Simulation summary

PBEsol on rescaled r²SCAN geometries gives a free-standing 1.08 nm thick (0001) film of Os (P63/mmc) (5 atomic layers, with 7.7 F atoms/nm² adsorbed in an ordered layer on the top face) a density of states at the Fermi level (per atom of the conductor) of 0.822 states/(eV atom).
LDA on PBEsol geometries predicts that tin atoms randomly occupying silicon lattice sites in TiSi₂ (titanium disilicide) (Fddd, no. 70) (2.9 defects per 100 lattice sites, i.e. 4% of the Si sublattice) has a density of states at the Fermi level of 0.39 states/(eV atom).
DFT-PBEsol predicts that magnesium atoms randomly occupying aluminum lattice sites in IrAl (Pm-3m, no. 221) (6.1 defects per 100 lattice sites, i.e. 12% of the Al sublattice) has a density of states at the Fermi level of 0.12 states/(eV atom).
LDA on PBEsol geometries predicts that randomly placed I atoms on Al sites in Al (Fm-3m) (2.9 per 100 lattice sites) (remark: many defects may have changed form on relaxing; a cell changed shape, which a film might not allow) has a density of states at the Fermi level of 0.43 states/(eV atom).
LDA on PBEsol geometries predicts that hafnium atoms randomly occupying iridium lattice sites in Ir (iridium) (Fm-3m, no. 225) (concentration of 2.9 per 100 host sites) has a density of states at the Fermi level of 0.87 states/(eV atom).
LDA on PBEsol geometries predicts that rhenium atoms randomly occupying nickel lattice sites in NiAl (nickel monoaluminide) (Pm-3m, no. 221) (11.8 defects per 100 lattice sites, i.e. 24% of the Ni sublattice) has a density of states at the Fermi level of 0.47 states/(eV atom).
DFT (r2SCAN) predicts that a free-standing 1.08 nm thick (001) film of Al3Zr (I4/mmm) (D023 structure, 7 atomic layers, both faces Al-terminated and cut 2.14 Å above the next Al/Zr layer) has a density of states at the Fermi level of 0.438 states/(eV atom).